| formula | space group | case | functional | remark | result | expt. |
|---|---|---|---|---|---|---|
| InGaTe2 | Pm | - | DFT-PBEsol | doubtful | density of states within about 0.4 eV of the Fermi level 0.432 states/eV per atom | - |
| quartz-type germanium dioxide(0001) surface | - | 9.5 Å slab | HSE06@PBE | - | theoretical band gap 5.41 eV | bulk GeO2 (hexagonal, quartz type, P3121): band gap = 6.6 eV |
| trigonal ordered ZnSe<sub>0.5</sub>Te<sub>0.5</sub>(11-20) surface | P3m1 | 6.3 Å slab | PBEsol+D3(BJ) | - | theoretical band gap 2.11 eV | bulk ZnSe0.5Te0.5 (alloy, F-43m): band gap = 2.12 eV |
| trigonal AsIn<sub>3</sub>P<sub>2</sub>(11-20) surface | P3m1 | 4.3 Å slab | DFT-PBE | - | electron affinity 3.58 eV | - |